First-principles data

At the PBEsol level, rhombohedral Co2PdNi2 in R-3m (under 20 GPa) shows a density of states within about 0.2 eV of the Fermi level of 1.109 states/eV per atom, a spin polarisation near the Fermi level of -71.15 % and a largest spin moment on one atom of 1.776 μB. According to revPBE, bcc Mo has a density of states within about 0.2 eV of the Fermi level of 0.633 states/eV per atom and a mean Fermi velocity of 7.804 10⁵ m/s. According to PBEsol, orthorhombic Mn2GeB in Pmn21 has a density of states within about 0.2 eV of the Fermi level of 0.702 states/eV per atom, a spin polarisation near the Fermi level of -19.93 % and a largest spin moment on one atom of 1.818 μB. According to RPBE, orthorhombic Ta2VC3 in Immm has a density of states within about 0.2 eV of the Fermi level of 0.413 states/eV per atom. According to PBE, orthorhombic ordered Zr0.25Ti0.75N in Cmmm ((001) biaxial strain, ε∥ = +1.6%, ε⊥ = 0) has a density of states within about 0.2 eV of the Fermi level of 0.450 states/eV per atom, an energy relative to the unstrained cell of 9.877 meV/atom and a mean in-plane stress, positive in tension of 9.466 GPa. According to LDA, tetragonal LiSc in P4/nmm (P4/nmm site ordering, fraction of unlike pairs = 17%) has a density of states within about 0.2 eV of the Fermi level of 1.222 states/eV per atom. At the optB88-vdW level, monoclinic WPtSe4 in P2/m (under 1.5 GPa) shows a density of states within about 0.2 eV of the Fermi level of 0.548 states/eV per atom. At the r2SCAN level, monoclinic ordered Ta0.2Nb0.8N in C2/m shows a density of states within about 0.2 eV of the Fermi level of 0.339 states/eV per atom. At the r2SCAN level, TiWSn6 in C2/m shows a density of states within about 0.2 eV of the Fermi level of 0.686 states/eV per atom, a spin polarisation near the Fermi level of 21.01 % and a largest spin moment on one atom of 1.090 μB. At the PBE level, monoclinic Nb2CoGaS2 in Pm shows a density of states within about 0.2 eV of the Fermi level of 0.427 states/eV per atom. At the PBEsol level, tetragonal Zr4CrC2N3 in I4/mmm (with the lattice vectors of Zr4TiC2N3) (remark: doubtful: two programs disagree under PBEsol) shows a density of states within about 0.2 eV of the Fermi level of 0.295 states/eV per atom and a largest spin moment on one atom of 2.593 μB. At the PBE level, rhombohedral Sn4P3 in R-3m shows a density of states within about 0.2 eV of the Fermi level of 0.317 states/eV per atom. According to PBEsol, hexagonal CuCo2Ni in P-6m2 has a density of states within about 0.2 eV of the Fermi level of 0.908 states/eV per atom, a mean Fermi velocity of 3.206 10⁵ m/s, a spin polarisation near the Fermi level of -64.24 %, a largest spin moment on one atom of 1.620 μB, a Drude plasma energy (mean over directions) of 6.126 eV and a Drude plasma energy (in the basal plane) of 6.399 eV. According to LDA, an ultrathin sheet of NbMoS4 has a density of states within about 0.2 eV of the Fermi level of 0.491 states/eV per atom. At the WC level, V in Im-3m shows a density of states within about 0.2 eV of the Fermi level of 1.710 states/eV per atom and a mean Fermi velocity of 4.090 10⁵ m/s. At the r²SCAN+rVV10 level, trigonal GeHg2SnO5 in P3m1 (under 1.5 GPa) shows a density of states within about 0.2 eV of the Fermi level of 0.157 states/eV per atom.